Simulation summary

With RPBE, we obtain for diffusion of the interstitial Al along the (11-21) twin boundary in WC-type TaN (remark: not checked against measurements; some host atoms leave their sites in the lowest form) an energy of the defect at the boundary minus that of the same defect in bulk TaN of -5.90 eV.